Simulation summary

Crystal  System  Method  Result
the third intermediate in the aqueous cleavage of the Si-N bond of SiF3-NHCH3 (a cluster model of SiCN) by HF2⁻  3 further explicit waters, etchant at 1 mol/L, associative path; at this point: adduct  B3LYP-D4/C-PCM  Si(central)–N(leaving) bond length 1.963 angstrom
the third transition state in the aqueous cleavage of the Si-N bond of Si(NH2)2(OH)-N(SiH3)2 (a cluster model of silicon nitride) by F⁻ with NH4⁺  3 further explicit waters, etchant at 1 mol/L, its parts already together, associative path; at this point: Si-O forms and H transfer  B3LYP-D4/C-PCM  Si(central)–N(leaving) bond length 1.757 angstrom; absolute value of the imaginary frequency 82 1/cm; incipient Si–O bond length 2.669 angstrom; ∠(forming bond, bond to LG) 173 degrees
first saddle point for H3O⁺ acid hydrolysis of the Si-N bond of Si(NH2)3-NH2, a cluster model of silicon nitride, in water  4 further explicit waters, etchant at 1 mol/L, associative path; at this point: Si-O forms  B3LYP-D4/C-PCM  Si(central)–N(leaving) bond length 1.702 angstrom; absolute value of the imaginary frequency 66 1/cm; incipient Si–O bond length 2.601 angstrom; ∠(forming bond, bond to LG) 82 degrees
TS-4 in the NH3-assisted hydrolysis of silicon nitride in water, modelled as Si-N bond cleavage in the Si(NH2)(OH)2-NHSiH3 cluster  3 further explicit waters, etchant at 1 mol/L, associative path; at this point: H transfer  B3LYP-D4/C-PCM  Si(central)–N(leaving) bond length 2.036 angstrom; absolute value of the imaginary frequency 688 1/cm
second intermediate in the aqueous cleavage of the Si-N bond of Si(NH2)(OH)2-N(SiH3)2 (a cluster model of silicon nitride) by F⁻ with NH4⁺  3 further explicit waters, etchant at 1 mol/L, its parts already together, associative path; at this point: adduct  B3LYP-D4/C-PCM  Si(central)–N(leaving) bond length 1.863 angstrom; length of the new Si-F bond 1.744 angstrom; angle subtended at the central atom by the added group and the leaving group 89 degrees
the fourth transition state in the aqueous cleavage of the Si-N bond of SiF3-NHCH3 (a cluster model of SiCN) by F⁻  3 further explicit waters, etchant at 1 mol/L, associative path; at this point: Si-N breaks  B3LYP-D4/C-PCM  Si(central)–N(leaving) bond length 3.226 angstrom; absolute value of the imaginary frequency 92 1/cm
first transition state in the aqueous cleavage of the Si-N bond of Si(NHSiH3)(NH2)2-NH2 (a cluster model of silicon nitride) by two HF  3 further explicit waters, etchant at 1 mol/L, its parts already together, associative path; at this point: Si-F forms  B3LYP-D4/C-PCM  Si(central)–N(leaving) bond length 1.878 angstrom; absolute value of the imaginary frequency 106 1/cm; incipient Si–F bond length 2.445 angstrom; ∠(forming bond, bond to LG) 172 degrees
third transition state (TS3) in the aqueous hydrolysis of the Si-N bond of the SiF3-N(SiH3)2 cluster model of silicon nitride  1 further explicit water, in pure water, associative path; at this point: Si-N breaks  B3LYP-D4/C-PCM  Si(central)–N(leaving) bond length 2.417 angstrom; absolute value of the imaginary frequency 74 1/cm
INT1 for F⁻-mediated Si–N bond cleavage in Si(NH2)3–NH2 (silicon nitride cluster model) in water  6 further explicit waters, etchant at 1 mol/L, associative path; at this point: adduct  B3LYP-D4/C-PCM  Si(central)–N(leaving) bond length 1.829 angstrom; length of the new Si-F bond 1.885 angstrom; angle subtended at the central atom by the added group and the leaving group 176 degrees